DFT results

Within GGA-PBEsol, 3-atom Au cluster on H-passivated Si(111) with one H per surface Si atom (lowest-energy structure found, surface reactions included) (remark: the same calculation in r2SCAN+rVV10 missed its lab check; it reacts with the surface, and a lower structure may well be missing) is found to have a binding energy per atom relative to isolated adatoms (positive = bound) of 1.27 eV, an energy per metal atom referenced to the bulk phase of the metal of 0.96 eV and an E_bind per atom, free-atom reference (positive = stable) of 2.77 eV.